Simulation summary

Within MS0, the (11-20) facet of strontium chromium fluoride (SrCrF6) (R-3m, no. 166) (d_slab = 10.7 Å) is found to have an ionization potential of 8.33 eV.
Within revTPSS, BaAg2GeSeS3 (Cm) (remark: doubtful: it includes the strain energy of another functional's geometry) is found to have an excess enthalpy over a mechanical mixture of I-42m BaAg2GeS4 and I-42m BaAg2GeSe4 of 4.073 meV atom⁻¹.
The (001) facet of Fe-Pt-Pd compound Fe4Pt3Pd2 (C2/m, no. 12) (d_slab = 7.7 Å) was studied in DFT-HSE06, where its total magnetic moment per atom equals 1.75 μB per atom.
yttrium nickel boride (Y2Ni3B6) (Cmmm, no. 65) was studied in SevenNet-l3i5 (machine-learned potential), where its E_form equals -0.57 eV/atom.
Within OFR2, the Ta_Ti^{×} defect (next to 8 Al and 4 Ti) in Ti-Ta-Al compound Ti4TaAl5 (P2/m, no. 10) (30-atom supercell) is found to have a density of electronic states g(E) within roughly 0.4 eV on either side of the Fermi level of 0.722 states/eV per atom.
Cl substituting for S in LaAuS2 (Pnnm) (1 in 16) was studied in DFT-r2SCAN, where its lattice parameter a equals 6.120 Å, its lattice constant b equals 7.512 Å, its length of lattice vector c equals 4.461 Å, its average distance from the dopant site to its nearest neighbor equals 2.372 Å and its relative change in volume per atom equals -0.415 %.
The (10-11) facet of Fe-Co compound Fe5Co2 (R-3m, no. 166) (d_slab = 10.1 Å) was studied in DFT-PBEsol, where its surface formation energy equals 3.09 J m⁻².
S substituting for Sb (site 2 of 3) in In4Ga3Sb7 (R3) (1 in 14) was studied in DFT-HSE06 (remark: doubtful), where its energy of substitution equals 0.41 eV.